Calculated properties

Q: What does harmonic transition-state theory on optB88-vdW//rev-vdW-DF2 give for the reaction Hf(cyclo[CCHCHCHCH])CpCl* → Hf(cyclo[CCHCHCHCH])Cl* + (Cp)* on Hf/N-terminated HfN(100) (remark: the same calculation in rev-vdW-DF2 missed its lab check on barriers)?
A: The log₁₀ of the forward rate constant kf (s⁻¹) at 200 °C is 1.2, the log₁₀ of the forward rate constant kf (s⁻¹) at 300 °C is 3.2, the log₁₀ of the forward rate constant kf (s⁻¹) at 400 °C is 4.6 and the log10 of the reverse rate coefficient in s⁻¹ per surface site at 300 °C, for unit coverages of the reacting species is 4.0.

Task: estimate the r2SCAN+rVV10 result for La- and V-codoped o-HfO2 (Pca2₁), La at 3.12% and V at 3.12% of the cation sublattice (stress-free, one quasi-random Hf30LaVO64 cell, single domain, axis 1 the long one and 3 along the polarization as counted from fluorite) (remark: not checked against measurements).
Answer: piezoelectric coefficient e33 -1.78 C/m2, piezoelectric coefficient e31 -2.61 C/m2, piezoelectric coefficient e32 -1.80 C/m2, piezoelectric coefficient e15 -0.43 C/m2 and piezoelectric coefficient e24 0.63 C/m2

Q: What does B3LYP-D4/C-PCM give for the third transition state in the aqueous cleavage of the Si-Si bond of SiF3-SiH3 (a cluster model of silicon) by NH2O⁻ (3 further explicit waters, etchant at 1 mol/L, associative path; at this point: Si-N breaks)?
A: The interatomic distance r(Si-Si) for the bond to the departing group is 2.356 Å and the magnitude of the imaginary vibrational frequency is 68 1/cm.

Q: What does r2SCAN on HSE06 geometries give for a substitutional F impurity at the N site next to a substitutional Mg impurity at the Ga site (F(N)–Mg(Ga)) in wurtzite GaN (charge 0, spin 1/2, about C1 symmetry, nucleus: N with 4 Ga at 1.93 to 1.95 Å, 1.95 Å from the atom with the most spin) (remark: this charge is never the stable one; in a test radical the isotropic part was over 25% off the all-electron value)?
A: The ¹⁴N isotropic hyperfine coupling constant is 36.1 MHz and the ¹⁴N anisotropic hyperfine constant b (A∥ = a + 2b) is 3.67 MHz.